Calculated properties

We ran DFT (PBE) on the (1 1 0) facet of Pt2Mo-type MoNi2 (film 8.4 angstroms in thickness) and found that its electron work function is 4.97 eV. When the (0 1 0) facet of TaPtAl2 [#26] (film 17.0 angstroms in thickness) is calculated with DFT (PBEsol), the electron work function is 4.12 eV. When the (10-10) surface of PtAu [R-3m] (4.1 Å film) is calculated with DFT (PBEsol), the electron work function is 5.65 eV. When the (11-20) facet of TaVN2 [#187] (film 7.1 angstroms in thickness) is calculated with DFT (PBEsol), the electron work function is 4.17 eV.